Calculated properties

We ran RPBE + dilute-defect thermodynamics on NiSi (Pnma) (0.2 atomic percent excess nickel) (remark: the same calculation in r2SCAN missed its lab check on diffusion in compounds) and found that its effective activation energy at 300 °C of diffusion by the Si vacancy, formation plus migration (along a) is 1.90 eV, its effective activation energy at 300 °C of diffusion by the divacancy, formation plus migration (along a) is 3.06 eV, its effective activation energy at 300 °C of diffusion by the Ni interstitial, formation plus migration (along a) is 2.31 eV and its effective activation energy at 300 °C of diffusion by the Si interstitial, formation plus migration (along a) is 4.91 eV.
When TaSi2 (P6_222) (0.2 atomic percent excess tantalum) is calculated with RPBE + dilute-defect thermodynamics (remark: the same calculation in r2SCAN missed its lab check on diffusion in compounds), the effective activation energy at 300 °C of diffusion by the Si vacancy, formation plus migration (in the basal plane) is 1.35 eV, the effective activation energy at 300 °C of diffusion by the Ta antisite-vacancy pair, formation plus migration (in the basal plane) is 2.24 eV and the effective activation energy at 300 °C of diffusion by the Si interstitial, formation plus migration (in the basal plane) is 5.39 eV.
We ran r²SCAN + dilute-defect thermodynamics on LaSi2 (I4_1/amd) (0.2 atomic percent excess silicon) (remark: this method missed its lab check on diffusion in compounds) and found that its effective activation energy at 300 °C of diffusion by the Si vacancy, formation plus migration (along c) is 1.79 eV and its effective activation energy at 300 °C of diffusion by the La antisite-vacancy pair, formation plus migration (along c) is 8.72 eV.
When CaSi (Cmcm) (0.2 atomic percent excess silicon) is calculated with RPBE + dilute-defect thermodynamics (remark: the same calculation in r2SCAN missed its lab check on diffusion in compounds; a lower path may exist), the effective activation energy at 300 °C of diffusion by the Si vacancy, formation plus migration (along a) is 5.41 eV, the effective activation energy at 300 °C of diffusion by the Ca antisite-vacancy pair, formation plus migration (along a) is 8.85 eV, the effective activation energy at 300 °C of diffusion by the Si antisite-vacancy pair, formation plus migration (along a) is 0.90 eV, the effective activation energy at 300 °C of diffusion by the divacancy, formation plus migration (along a) is 4.03 eV and the effective activation energy at 300 °C of diffusion by the Si interstitial, formation plus migration (along a) is 1.83 eV.
When TiSi2 (Cmcm) (0.2 atomic percent excess silicon) is calculated with RPBE + dilute-defect thermodynamics (remark: the same calculation in r2SCAN missed its lab check on diffusion in compounds), the effective activation energy at 300 °C of diffusion by the Si vacancy, formation plus migration (along c) is 1.47 eV and the effective activation energy at 300 °C of diffusion by the Si interstitial, formation plus migration (along c) is 4.58 eV.
We ran PBEsol + dilute-defect thermodynamics on ZrSi (Cmcm) (0.2 at.% excess Zr) (remark: the same calculation in r2SCAN missed its lab check on diffusion in compounds; a lower path may exist) and found that its effective activation energy at 300 °C of diffusion by the Si vacancy, formation plus migration (along b) is 5.64 eV, its effective activation energy at 300 °C of diffusion by the Zr vacancy, formation plus migration (along b) is 9.20 eV, its effective activation energy at 300 °C of diffusion by the Si antisite-vacancy pair, formation plus migration (along b) is 14.35 eV, its effective activation energy at 300 °C of diffusion by the Zr antisite-vacancy pair, formation plus migration (along b) is 4.50 eV, its effective activation energy at 300 °C of diffusion by the divacancy, formation plus migration (along b) is 7.17 eV and its effective activation energy at 300 °C of diffusion by the Si interstitial, formation plus migration (along b) is 9.03 eV.
We ran r²SCAN + dilute-defect thermodynamics on IrSi (Pnma) (0.2 at.% excess Si) (remark: this method missed its lab check on diffusion in compounds; the perfect crystal would probably distort at 0 K; the crystal distorts easily, so it may depend on the cell; may not be converged with the cell's size) and found that its effective activation energy at 300 °C of diffusion by the Si vacancy, formation plus migration (along b) is 4.76 eV, its effective activation energy at 300 °C of diffusion by the Ir antisite-vacancy pair, formation plus migration (along b) is 9.00 eV, its effective activation energy at 300 °C of diffusion by the Ir interstitial, formation plus migration (along b) is 5.43 eV and its effective activation energy at 300 °C of diffusion by the Si interstitial, formation plus migration (along b) is 2.02 eV.
When ScSi (Cmcm) (0.2 atomic percent excess scandium) is calculated with RPBE + dilute-defect thermodynamics (remark: the same calculation in r2SCAN missed its lab check on diffusion in compounds; a lower path may exist), the effective activation energy at 300 °C of diffusion by the Si vacancy, formation plus migration (along b) is 4.12 eV, the effective activation energy at 300 °C of diffusion by the Si antisite-vacancy pair, formation plus migration (along b) is 10.96 eV, the effective activation energy at 300 °C of diffusion by the divacancy, formation plus migration (along b) is 5.06 eV and the effective activation energy at 300 °C of diffusion by the Si interstitial, formation plus migration (along b) is 6.32 eV.
We ran PBEsol + dilute-defect thermodynamics on RhSi (Pnma) (0.2 atomic percent excess silicon) (remark: the same calculation in r2SCAN missed its lab check on diffusion in compounds) and found that its effective activation energy at 300 °C of diffusion by the Si vacancy, formation plus migration (along a) is 5.47 eV.
When NbSi2 (P6_222) (0.2 atomic percent excess niobium) is calculated with PBEsol + dilute-defect thermodynamics (remark: the same calculation in r2SCAN missed its lab check on diffusion in compounds), the effective activation energy at 300 °C of diffusion by the Si vacancy, formation plus migration (in the basal plane) is 1.91 eV and the effective activation energy at 300 °C of diffusion by the Si interstitial, formation plus migration (in the basal plane) is 4.98 eV.